r2SCAN meta-GGA predicts that RuNbZrC(11$\bar{2}$0) (space group #187) (film 7.8 angstroms in thickness) has a work function of 3.52 eV.
DFT-LDA gives the (110) surface of TaMo2Si6 (space group C2/m) (8.5 Å film) a work function of 4.90 eV.
HSE06 hybrid DFT predicts that Sn$_2$NiPd(10$\bar{1}$0) (space group #164) (film 3.5 angstroms in thickness) has a work function of 4.39 eV.
DFT (PBEsol) predicts that Al substituting for As in a sheet of Co2AsTe2 (1 in 7) (remark: doubtful) has a work function of 4.69 eV.
HSEsol gives AuNb$_4$SiC$_2$(11$\bar{2}$0) (space group #187) (film 7.9 angstroms in thickness) a work function of 4.03 eV.
DFT (PBEsol) gives NbVO$_4$(100) (space group #35) (film 6.6 angstroms in thickness) a work function of 4.75 eV.
HSE06 hybrid DFT predicts that Ni$_2$Zr$_5$(100) (space group #15) (film 7.6 angstroms in thickness) has a work function of 2.84 eV.
DFT (PBEsol) predicts that AlZn$_4$Pd$_5$(101) (space group #123) (film 9.0 angstroms in thickness) has a work function of 4.34 eV.